Within DFT-r2SCAN, an O atom (neighbours Zn at 1.93 Å (which has 3 O), Zn at 1.97 Å (4 O), In at 2.11 Å (5 O), Zn at 2.26 Å (4 O); 3.2 Å from the defect) at interstitial H (charge -1; as H on metal; nearest metals Zn at 1.7 Å, Zn at 1.8 Å, In at 3.1 Å, In at 3.4 Å and Zn at 3.7 Å) in low-density a-InGaZnO4 model with ρ = 5.24 g·cm⁻³ (remark: such values missed their lab check; a learned potential made the glass; the structure isn't a minimum in HSE06; usually not the lowest form at this charge; includes a lasting rearrangement of the glass) is found to have a quadrupole coupling C_Q of ¹⁷O of -2.48 MHz and a field-gradient asymmetry η of 0.76.